DFT results

* NH<sub>2</sub> overlayer on NiSi(010) (mixed Ni/Si termination, b < a < c), 1.16 nm² cell: optB88-vdW//rev-vdW-DF2 (remark: not checked against measurements; the surface itself rearranges) average formation energy per adsorbate at a coverage of 12.1 nm⁻², relative to gas-phase NH<sub>3</sub> and H<sub>2</sub> -0.45 eV
* NH adlayer on the Cu(111) surface, 0.9 nm² cell: RPBE//rev-vdW-DF2 (remark: at best metastable in rev-vdW-DF2; lies above a mixture of thinner and denser layers in rev-vdW-DF2; may be far too high, as forms that rebuild the surface were set aside) average formation energy per adsorbate at a coverage of 12.2 nm⁻², relative to gas-phase NH<sub>3</sub> and H<sub>2</sub> 2.25 eV
* adlayer of EtCp on Al-terminated RuAl(100), 1.07 nm² cell: r2SCAN+rVV10//rev-vdW-DF2 (remark: not checked against measurements) average formation energy per adsorbate at a coverage of 0.9 nm⁻², relative to gas-phase CH<sub>4</sub> and H<sub>2</sub> 6.75 eV, average formation energy per adsorbate at a coverage of 1.9 nm⁻², relative to gas-phase CH<sub>4</sub> and H<sub>2</sub> 6.70 eV, average formation energy per adsorbate at a coverage of 2.8 nm⁻², relative to gas-phase CH<sub>4</sub> and H<sub>2</sub> 6.71 eV, average formation energy per adsorbate at a coverage of 3.7 nm⁻², relative to gas-phase CH<sub>4</sub> and H<sub>2</sub> 7.08 eV
* CH<sub>3</sub>C(ads) layer on TaN(10-11) (ε phase, N-term.), 1.12 nm² cell: RPBE//rev-vdW-DF2 (remark: not checked against measurements) average formation energy per adsorbate at a coverage of 0.9 nm⁻², relative to gas-phase CH<sub>4</sub> and H<sub>2</sub> 1.42 eV, average formation energy per adsorbate at a coverage of 3.6 nm⁻², relative to gas-phase CH<sub>4</sub> and H<sub>2</sub> 1.48 eV, average formation energy per adsorbate at a coverage of 5.4 nm⁻², relative to gas-phase CH<sub>4</sub> and H<sub>2</sub> 2.20 eV, average formation energy per adsorbate at a coverage of 6.3 nm⁻², relative to gas-phase CH<sub>4</sub> and H<sub>2</sub> 2.45 eV, average formation energy per adsorbate at a coverage of 7.1 nm⁻², relative to gas-phase CH<sub>4</sub> and H<sub>2</sub> 2.65 eV
* an adlayer of atomic C on Si-terminated CoSi2(111), 1.12 nm² cell: optB88-vdW//rev-vdW-DF2 (remark: not checked against measurements; the surface itself rearranges; at best metastable in rev-vdW-DF2; may be far too high, as forms that rebuild the surface were set aside) average formation energy per adsorbate at a coverage of 11.7 nm⁻², relative to gas-phase CH<sub>4</sub> and H<sub>2</sub> 2.46 eV
* hydrogen adatom layer on (110)-oriented tetragonal-phase MoSi<sub>2</sub> with Mo/Si surface termination, 1.25 nm² cell: RPBE//rev-vdW-DF2 (remark: not checked against measurements) mean reaction energy per adsorbate for forming the adlayer from H<sub>2</sub>(g), at 22.4 nm⁻² 0.04 eV, mean reaction energy per adsorbate for forming the adlayer from H<sub>2</sub>(g), at 24.0 nm⁻² 0.12 eV
* an adlayer of CH3C on Si-terminated Mo5Si3(110), 1.01 nm² cell: RPBE//rev-vdW-DF2 (remark: not checked against measurements) average formation energy per adsorbate at a coverage of 9.9 nm⁻², relative to gas-phase CH<sub>4</sub> and H<sub>2</sub> 3.04 eV
* CHC on Ni-terminated delta-Ni<sub>2</sub>Si(100), cell setting b < a < c, 1.05 nm² cell: optB88-vdW//rev-vdW-DF2 (remark: not checked against measurements; the surface itself rearranges) average formation energy per adsorbate at a coverage of 8.6 nm⁻², relative to gas-phase CH<sub>4</sub> and H<sub>2</sub> 3.65 eV
* adlayer of CH<sub>2</sub>CHCH<sub>2</sub> on the Si termination of MnP-type RhSi(011) in the b < a < c setting, 1.58 nm² cell: r2SCAN+rVV10//rev-vdW-DF2 (remark: not checked against measurements; lies above a mixture of thinner and denser layers in rev-vdW-DF2) average formation energy per adsorbate at a coverage of 6.9 nm⁻², relative to gas-phase CH<sub>4</sub> and H<sub>2</sub> 3.27 eV
* CN adlayer on the Ir(211) surface, 1.09 nm² cell: RPBE//rev-vdW-DF2 (remark: the surface itself rearranges) average formation energy per adsorbate at a coverage of 14.6 nm⁻², relative to gas-phase CH<sub>4</sub>, NH<sub>3</sub> and H<sub>2</sub> 3.66 eV
* atomic Mo adlayer on molybdenum (111), 1.2 nm² cell: r2SCAN+rVV10//rev-vdW-DF2 (remark: not checked against measurements; lies above a mixture of thinner and denser layers in rev-vdW-DF2) mean formation energy per adsorbate under Mo-rich conditions (μ_Mo of the bulk solid) at 3.3 nm⁻² 0.17 eV, mean formation energy per adsorbate under Mo-rich conditions (μ_Mo of the bulk solid) at 7.5 nm⁻² 0.07 eV, mean formation energy per adsorbate under Mo-rich conditions (μ_Mo of the bulk solid) at 9.2 nm⁻² 0.14 eV, mean formation energy per adsorbate under Mo-rich conditions (μ_Mo of the bulk solid) at 11.6 nm⁻² 0.04 eV, mean formation energy per adsorbate under Mo-rich conditions (μ_Mo of the bulk solid) at 13.3 nm⁻² 0.06 eV
* an adlayer of atomic O on Al-terminated Al3Ta(110), 1.4 nm² cell: optB88-vdW//rev-vdW-DF2 (remark: not checked against measurements; the surface itself rearranges; lies above a mixture of thinner and denser layers in rev-vdW-DF2) mean reaction energy per adsorbate for forming the adlayer from O<sub>2</sub>(g), at 12.9 nm⁻² -4.23 eV